crystal	space group	case	method	remark	result
diniobium nitride	P-31m	one Cl atom captured by the N monovacancy, ground-state N site, CN of Cl = 6 Nb, including the cost of creating the vacancy, Cl delivered from HCl with H$_{2}$ evolved, N to its elemental state	PBEsol on rescaled r2SCAN geometries	not checked against measurements	solution energy (without zero-point energy) 5.94 eV; solution energy (with zero-point energy from r2SCAN) 5.96 eV
interstitially incorporated Ga in amorphous Ta$_{50}$Si$_{20}$N$_{30}$	-	inserted into the largest voids, then relaxed, average over sites	r2SCAN	not checked against measurements; a learned potential made the glass	solution energy (against bulk Ga) 0.86 eV
hafnium diboride	P6/mmm	$\mathrm{Al_{Hf}}$, chemical-potential range limited by precipitation of the pure elements or by vacancies forming spontaneously, without other compounds as competing phases	optB86b-vdW on r2SCAN geometries	not checked against measurements; may not be converged with the cell's size	solution energy (Hf-rich, Al from bulk Al) 3.54 eV; solution energy (B-rich, Al from bulk Al) 0.41 eV
hafnium nitride	Fm-3m	one I atom captured by the N monovacancy, 6 Hf and 12 N around the I atom, energy to form the vacancy counted, I2 gas as the I source, removed N placed in a pure N reservoir	RPBE on rescaled r2SCAN geometries	not checked against measurements; the small cell strains the trapped impurity, raising its energy	solution energy (without zero-point energy) 10.85 eV; solution energy (with zero-point energy from r2SCAN) 10.89 eV
interstitially incorporated Rh in amorphous Al$_{3}$O$_{3}$N	-	q = +3, E$_{F}$ = E$_{g}$/2 above the VBM, average of the lowest-energy sites of all cells	HSE06 on r2SCAN geometries	not checked against measurements; a learned potential made the glass; the glass settled further in some cells	solution energy (against a free Rh atom) -0.01 eV
ZrC	Fm-3m	W on Zr's site, rich limits set by the pure elements or spontaneous vacancies, ignoring other compounds	PBEsol on r2SCAN geometries	not checked against measurements	solution energy (Zr-rich, W from bulk W) 0.67 eV; solution energy (C-rich, W from bulk W) -0.30 eV
interstitially incorporated Pt in amorphous NbN	-	inserted into the largest voids, then relaxed, average over sites	r2SCAN	not checked against measurements; a learned potential made the glass; the glass settled further at some sites	solution energy (against bulk Pt) 0.64 eV
ScAl	Pm-3m	$\mathrm{Pt_{Al}}$	r2SCAN	not checked against measurements	solution energy (against bulk Pt and bulk Al) -1.40 eV